We ran r²SCAN+SOC on orthorhombic Ta3B4 (space group Immm, no. 71) (r2SCAN-relaxed structure, a < b < c) and found that its ρ₀λ product along a (constant mean free path approximation) is 9.50 ×10⁻¹⁶ Ω m², its ρ₀λ product along b (constant mean free path approximation) is 11.5 ×10⁻¹⁶ Ω m², its (ρ₀λ)_c, constant mean free path is 13.4 ×10⁻¹⁶ Ω m² and its ρλ (constant λ, from direction-averaged σ) is 11.2 ×10⁻¹⁶ Ω m².

When one Fe atom on a free-standing octahedral (1T) ZrS2 monolayer missing one S atom from its upper face (transition state for permeation through the layer) is calculated with r²SCAN+rVV10, the z coordinate relative to the sheet's mid-plane is 0.02 Å, the QTAIM charge of Fe is 0.00 e, the shortest Fe-S distance is 2.44 Å, the shortest Fe-Zr distance is 2.50 Å and the sheet distortion energy (E_dist) is 0.30 eV.

When an O vacancy in a stack of amorphous Al2O3 between TaN(001) electrodes with 4.8 more O per nm² (9.5 Å from the electrode's outer plane at interface 1, in the amorphous Al2O3, at a site bonded to 2 Al, 8.0×10¹³ per cm²) is calculated with r²SCAN (remark: one site in one model; includes a wider rearrangement of the stack; not checked against measurements), the E_form (E_F = electrode Fermi level, μ referenced to molecular O2) is 6.06 eV, the energy cost of moving oxygen from this site to an interstitial site deep in the electrode (negative when favourable) is 5.07 eV and the ΔE(O: this site → nearer interface), negative if favorable is 3.17 eV.

When an In atom (bonded to 6 O; to 5 O without the defect; 2.72 Å from the defect) at interstitial H (charge +1; as a hydroxyl; nearest metals Zn at 2.2 Å, In at 2.5 Å, In at 2.6 Å, In at 2.7 Å and In at 2.9 Å) in amorphous mixed oxide of indium, gallium and zinc in the atomic proportions 10:1:1 is calculated with r²SCAN (remark: not checked against measurements; a learned potential made the glass; without the cell's charged background, about 0.2 eV higher per unit of positive charge; with the core hole its sign may differ), the In 1s binding energy shift without final-state effects, relative to the In average in the defect-free film is 0.01 eV and the initial-state ΔBE(In 1s) vs. the same atom without the defect is 0.04 eV.

We ran harmonic transition-state theory on r²SCAN+rVV10//rev-vdW-DF2 on the reaction CHCHCHCHCHO* + O* → CHCHCCHCHO* + OH* on Ru(0001) (remark: the same calculation in rev-vdW-DF2 missed its lab check on barriers) and found that its common logarithm of the rate constant of the forward reaction in s⁻¹ per site, at 200 °C and unit coverages is -2.4, its common logarithm of the rate constant of the forward reaction in s⁻¹ per site, at 300 °C and unit coverages is 0.3, its common logarithm of the rate constant of the forward reaction in s⁻¹ per site, at 400 °C and unit coverages is 2.3 and its log10 of the reverse rate constant in s⁻¹ at 300 °C, per site at unit coverages is 3.5.

We ran HSE06 on r²SCAN geometries on an O atom (bonded to 1 In and 2 Ga; 3.07 Å from the defect) at an O vacancy (charge 0; the missing O was bonded to 2 In and 1 Ga; nearest metals In at 1.5 Å, Ga at 1.9 Å, Zn at 3.0 Å, In at 3.1 Å and Ga at 3.4 Å) in amorphous InGaZnO4 with a low mass density of 4.75 g cm⁻³ (remark: such values missed their lab check; a learned potential made the glass; includes a lasting rearrangement of the glass) and found that its nuclear quadrupole coupling constant C_Q of ¹⁷O is 5.48 MHz.

When substitutional Cl in cubic Cu (space group Fm-3m, no. 225) is calculated with r²SCAN + defect scattering theory, the specific residual resistivity (dilute limit) is 8.80 μΩ cm per at.%.

We ran ωB97X-D3(BJ) on gaseous Ti(CF3)Cl3 (name: trichloro(trifluoromethyl)titanium) and found that its R_Ti–C is 2.119 Å, its distance from central Ti to ligand Cl is 2.154 Å, its θ_C-Ti-Cl is 104 degrees and its Cl–Ti–Cl angle is 115 degrees.

We ran r²SCAN-D4/SMD//B3LYP-D4 on the aqueous cleavage of the Si-N bond of Si(NHSiH3)(NH2)2-NHSiH3 (a cluster model of silicon nitride) by water (helped by H3PO4) (3 further explicit waters, etchant at 1 mol/L, associative path) (remark: this method missed its lab check; probably overstates the barrier, as another protonated group would leave first; ωB97M-V's Si-N barriers are far below those from measured etch rates) and found that its maximum Gibbs energy rise from the reactants or any minimum to a later transition state at 25 °C is 34.3 kJ/mol and its log10(k_Eyring/s⁻¹) per bond at 25 °C with 1 mol/L etchant is 6.8.

We ran HSE on Nb incorporated on the Si sublattice in α-quartz SiO2 (space group P3221, no. 154) (charge 0, spin 1/2, about C2 symmetry, nucleus: O with 1 Si at 1.61 Å and 1 Nb at 1.89 Å, 1.89 Å from the atom with the most spin, mean of 2 alike) and found that its principal component of A(¹⁷O) with the smallest absolute value is 8.42 MHz, its principal component of A(¹⁷O) with the second-largest magnitude is 10.2 MHz, its largest-magnitude principal value of the ¹⁷O hyperfine tensor is -12.5 MHz and its core-polarization contribution to the ¹⁷O isotropic hyperfine coupling constant is 4.26 MHz.

When breakdown of O2 already adsorbed on mixed nitrogen/titanium-terminated TiN(100) into 2 adsorbed oxygen atoms is calculated with harmonic transition-state theory on rev-vdW-DF2 (remark: this method missed its lab check on barriers; no saddle was found on the path), the log10 of the rate constant of the forward reaction in s⁻¹ at 200 °C is 13.0, the log10 of the rate constant of the forward reaction in s⁻¹ at 300 °C is 13.1, the log10 of the rate constant of the forward reaction in s⁻¹ at 400 °C is 13.1, the log10 of the reverse rate constant in s⁻¹ at 300 °C, per site at unit coverages is -14.3 and the log₁₀ of the surface reaction probability per collision from the gas phase at 300 °C is 0.0.

We ran r²SCAN ΔSCF on r²SCAN+rVV10 geometries on a Cl atom (bonded to Al, and to Hf of the surface; one of 2 alike) of intact adsorbed AlCl3 on hydroxylated monoclinic HfO2(-111), with 2.3 terminal OH and 2.3 bridging OH per nm² (coverage 0.76 per nm²) (remark: not checked against measurements) and found that its Cl 2p3/2 core-level shift (CLS) from the line of Cl bound to Al in gas-phase AlCl3 is -2.61 eV, its Cl 2p3/2 CLS in the initial-state approximation, relative to Cl bonded to Al in isolated AlCl3 molecules is -1.08 eV and its final-state term of ΔBE(Cl 2p3/2) vs. gas-phase AlCl3 (reference Cl bonded to Al) is -1.53 eV.

When an O atom (bonded to 1 In, 2 Ga and 1 Zn; 3.97 Å from the defect) at an O vacancy holding one H (charge +1; as H on metal; the missing O was bonded to 1 In, 1 Ga and 1 Zn; nearest metals In at 1.8 Å, Zn at 2.5 Å, Ga at 2.6 Å, In at 3.2 Å and Zn at 3.4 Å) in amorphous In-Ga-Zn oxide (In:Ga:Zn = 1:1:4) is calculated with LAK on r²SCAN geometries (remark: such values missed their lab check; a learned potential made the glass; the sign means little, as η is near 1), the nuclear quadrupole coupling constant C_Q of ¹⁷O is -2.81 MHz.

We ran r²SCAN+rVV10 on Ti5 cluster on Ir(111) (lowest in energy among the flat-lying isomers) and found that its shortest Ti-Ti internuclear distance in the cluster is 3.05 Å, its d_min to surface Ir is 2.31 Å, its total Bader charge of the cluster is 5.55 e, its m_s of the cluster (Hirshfeld, net) is 2.2 μ_B and its E_adh, frozen free-cluster reference (positive = bound) is 24.87 eV.

We ran scalar-relativistic ωB97M-V on a free pair of neutral sodium and xenon atoms (lowest electronic state found, relative to the separated-atom limit) (remark: not checked against measurements) and found that its energy relative to the separated atoms at R = 3.25 Å is 0.153 eV, its energy relative to the separated atoms at R = 3.5 Å is 0.096 eV and its energy relative to the separated atoms at R = 3.75 Å is 0.063 eV.

When gaseous MoCpMe(CO) (name: carbonyl(cyclopentadienyl)(methyl)molybdenum) is calculated with ωB97M-V without VV10//ωB97X-D3(BJ) (remark: a ground state's spin is unsure), the electric dipole moment is 2.72 D.

We ran rev-vdW-DF2 on W_Mo in free-standing monolayer 2H-MoSe2 and found that its favored charge state with the Fermi energy at the gap centre is 0.00 e.

When the polar Pca2₁ phase of Hf0.5Zr0.5O2 with 6.25 cat.% Y and compensating vacancies on 1.56% of O sites ((111) thin film, in-plane biaxial strain -3%, one Hf15Zr15Y2O63 quasirandom supercell, homogeneous ferroelectric switching along the polar/spacer layer-exchange path) is calculated with LDA (remark: the same calculation in r2SCAN+rVV10 missed its lab check; real films switch at far lower fields), the E_c (intrinsic, max. path slope, forward) is 10.2 MV/cm and the intrinsic switching field from the maximum slope of the energy path, backward is 7.1 MV/cm.

When B on Si's site next to P on Si's site in beta-Si3N4 (space group P63/m) (in its lowest form at each charge) is calculated with HSE (remark: its two charges lie on unlike sites or axes; not checked against measurements), the (+/0) CTL above the VBM is 0.30 eV, the rate of change with pressure of E_T − E_V for the (+1/0) level is -3 meV/GPa and the pressure coefficient of the energy separation from the (+1/0) level up to the CBM is 17 meV/GPa.

When the reaction NiCp2* + H* → Ni(Cp)* + CpH* on Ni/Si-terminated NiSi(111) is calculated with RPBE//rev-vdW-DF2 (remark: the surface itself rearranges; the saddle is only one stage's, and another may be higher; DFT didn't follow the whole path), the activation energy relative to the separately adsorbed reactants is 1.94 eV.

We ran r²SCAN on a freestanding (001) thin film (t = 0.64 nm) of orthorhombic TiSi2 (space group Fddd, no. 70) (a shortest and c longest, 3 atomic planes, 5.1 ordered N adatoms per nm² on the top side, I ∥ [1-10] at 300 K) (remark: not checked against measurements) and found that its ballistic electrical conductance per unit transverse length is 2.27 G₀/nm, its ballistic electrical conductance divided by cross-section area is 0.275 ×10¹⁵ S/m², its specific ballistic conductance (G/A) divided by its bulk value is 0.442, its conductivity normalised by its bulk value at the same constant τ is 0.208 and its ballistic conductance relative to the clean film along the same crystal direction is 0.554.

When a C atom (in C4H12NSi; bonded to 2 H, N and C; one of 2 alike) of the adsorbed product of the step Si-H* + SiH2(NEt2)2 → Si-SiH2(NEt2)* + HNEt2 on hydrogen-passivated Si(100)-2×1 surface with a single H on every dimer atom (surface coverage 0.85 nm⁻²) is calculated with r²SCAN ΔSCF on r²SCAN+rVV10 geometries (remark: not checked against measurements; the product may have lower forms), the core-level C 1s binding-energy shift (relative to C bonded to 2 H, N and C in gaseous SiH2(NEt2)2) is -0.66 eV, the initial-state part of the C 1s shift (relative to C bonded to 2 H, N and C in gaseous SiH2(NEt2)2) is 0.46 eV and the final-state (screening) part of the C 1s shift (relative to C bonded to 2 H, N and C in gaseous SiH2(NEt2)2) is -1.12 eV.

When B segregated at the Σ5 (210)[001] symmetric tilt grain boundary in fcc Rh (one impurity atom per 0.81 nm²) is calculated with r²SCAN (remark: not checked against measurements; the host has moments that may be an artifact), the surface binding energy of the solute relative to an interstitial site in bulk Rh, negative for binding, at the most stable site on either fracture surface is -0.99 eV.

We ran r²SCAN on an O atom (bonded to 3 In and 1 Ga; 2.71 Å from the defect) at interstitial H (charge +1; as a hydroxyl; nearest metals In at 2.5 Å, In at 2.7 Å, In at 2.7 Å, Ga at 2.8 Å and Ga at 2.9 Å) in a-In-Ga-O (cation ratio In:Ga = 3:1) (remark: not checked against measurements; a learned potential made the glass; includes a lasting rearrangement of the glass; without the cell's charged background, about 0.2 eV higher per unit of positive charge; with the core hole its sign may differ) and found that its O 1s binding energy shift without final-state effects, relative to the O average in the defect-free film is 0.21 eV and its initial-state ΔBE(O 1s) vs. the same atom without the defect is 0.13 eV.

When an In atom (neighbours O at 2.08, 2.14, 2.19, 2.21, 2.31 and 2.41 Å; nearest metal Zn at 2.99 Å; 4.99 Å from the defect) at an O vacancy (charge +1; the missing O was bonded to 2 In, 1 Ga and 1 Zn; nearest metals In at 1.9 Å, Zn at 2.2 Å, Ga at 2.3 Å, In at 2.8 Å and Zn at 3.7 Å) in amorphous mixed oxide of indium, gallium and zinc in the atomic proportions 2:1:3 is calculated with LAK on r²SCAN geometries (remark: a learned potential made the glass; this form is never the stable one in HSE06), the l = 0 component of the spin population in the atom's PAW augmentation sphere is 0.005 electrons, the p component of the local spin magnetization in the PAW sphere is 0.003 electrons and the n_d↑ − n_d↓ in the atom's PAW sphere is 0.001 electrons.

When interstitial W in alpha-SnO (space group P4/nmm) is calculated with DD-RSH-CAM (remark: an unsure finite-size correction; a lower state may be missing; spin-orbit coupling matters here, and is left out; less sure for a partly filled d or f shell; the host's gap may be too wide; this method missed its lab check), the (+/0) CTL above the VBM is 0.47 eV and the (+/0) CTL below the CBM is 0.03 eV.

We ran ωB97X-D3(BJ) on gaseous NbCl2⁺ (triplet, cation of: niobium dichloride) and found that its harmonic vibrational wavenumber (mode 1 of 3, in increasing order) is 84 cm⁻¹, its harmonic vibrational wavenumber (mode 2 of 3, in increasing order) is 476 cm⁻¹ and its harmonic vibrational wavenumber (mode 3 of 3, in increasing order) is 502 cm⁻¹.

When InGaZnO4 (R3m) containing 3.1×10²¹ cm⁻³ of H_O defects (6.25% of O sites) (crystal with Ga and Zn in separate layers, periodic array of neutral dopants, site beside 1 Ga and 3 Zn, at the undoped r2SCAN lattice, no spin-orbit coupling) is calculated with LAK on r²SCAN geometries (remark: the same calculation in HSE06 missed its lab check; the Fermi level is uncertain), the Fermi level with the valence band maximum set to zero is 4.046 eV and the optical band gap widening is 2.073 eV.

When AlMe2Cl adsorbed on hydroxylated bixbyite In2O3(111), with 3.4 bridging OH per nm² (undissociated, 0.56 molecules/nm²) is calculated with RPA@PBEsol//r²SCAN+rVV10 (remark: not checked against measurements; counts from the monomer, though the vapour can be largely dimers; at best metastable, as a reacted form is lower in r2SCAN+rVV10), the adsorption energy (negative if bound) is -2.38 eV.

We ran HSE on fluorine interstitial defect in amorphous In-Ga-Zn oxide of metal composition In:Ga:Zn = 1:3:6 (mean over sites, Fermi level at the conduction band minimum, against ½F2) (remark: a learned potential made the glass; not checked against measurements) and found that its ΔE_f (charge -1) is -3.43 eV.

When a top Ga atom (originally bonded to 3 F and 2 O) carrying 1 TMEDA (TMEDA = tetramethylethylenediamine) on fluorinated β-phase Ga2O3(010) with 11.6 F per square nanometre (cell area 1.37 nm²) is calculated with r²SCAN+rVV10 (remark: the surface is metastable, as it has a lower form), the q_Bader(Ga) is 2.03 e, the total ligand charge by Bader partitioning is 0.41 e, the outward relaxation of the Ga atom is 0.23 Å, the shortest surface bond of the Ga atom is 1.87 Å and the number of bonds anchoring the gallium atom to the surface that remain is 5.

We ran optB88-vdW//rev-vdW-DF2 on the surface reaction HCN_ads → CH_ads + N_ads on HfN(100) terminated by both Hf and N atoms (remark: the same calculation in rev-vdW-DF2 missed its lab check; the program warned about an electronic state; a much lower path may exist) and found that its barrier height from the adsorbed reactant to the transition state is 2.55 eV and its apparent activation energy relative to the gas-phase reactant is 0.62 eV.